According to r2SCAN+rVV10, ZrO$_2$ in the polar orthorhombic Pca2_1 phase (polar-phase (101) in-plane lattice, ε$_∥$ = 0%, this phase in its lowest-energy epitaxial orientation) has an effective number of nearest neighbors of Zr of 6.8, an average first-shell bond length of Zr of 2.147 angstrom, an effective number of nearest neighbors of O of 3.4 and an average first-shell bond length of O of 2.145 angstrom.
According to r2SCAN+rVV10, perovskite BaZrO3 with 1 In for Zr and 1 interstitial H in 8 formula units (lowest arrangement found, stress-free, space group Pm) (remark: not checked against measurements) has an effective number of neighbours coordinating zirconium of 6, a largest Zr displacement magnitude u$_{max}$ from ideal positions of 0.11 angstrom, an average bond length d$_{av}$ of In of 2.145 angstrom, a d$_{min}$ of In bonds of 2.079 angstrom, an effective number of neighbours coordinating indium of 5.9 and a largest In displacement magnitude u$_{max}$ from ideal positions of 0.11 angstrom.